OH-terminated m-ZrO2(-111) (4.5 bridging OH nm⁻²), Cl atom (in Cl2HHfO; bonded to Hf, and to Zr of the surface) of the adsorbed product of the step O-HfCl3* + H2O → O-HfCl2(OH)* + HCl (earlier: HfCl4 binds at O-H and loses Cl as HCl), surface concentration Γ = 0.75 nm⁻² | r²SCAN+rVV10 (remark: the product may have lower forms) | interatomic distance between bonded Cl and Hf atoms: 2.51 angstrom | adsorbate–substrate bond distance d(Cl–Zr): 2.86 angstrom | height above the topmost non-hydrogen atom of the adsorbate-free surface: 1.2 angstrom
bare Ir(111), Cl atom (bonded to Hf, and to Ir of the surface; one of 3 alike) of intact adsorbed HfCl4, coverage 0.98 per nm² | r²SCAN+rVV10 | interatomic distance between bonded Cl and Hf atoms: 2.51 angstrom | adsorbate–substrate bond distance d(Cl–Ir): 2.46 angstrom | height above the topmost non-hydrogen atom of the adsorbate-free surface: 2.5 angstrom